{"compound": "FePd", "space_group": "R-3m", "expt.": "FePd (P4/mmm): ordered moment 2.9 μB (for Fe, neutron diffraction)", "method": "GGA-PBE", "C12 [GPa]": 116.6, "C13 [GPa]": 106.8, "C33 [GPa]": 313.1, "C44 [GPa]": 56.43, "maximum local spin moment [μB]": 2.974}